When ordered Zn0.5Cd0.5SbP (space group Pm) (1/1 SL) is calculated with DFT (PBEsol), the mean distance from Zn to its 3 nearest neighbours is 2.584 Å and the mean distance from Cd to its 3 nearest neighbours is 2.734 Å.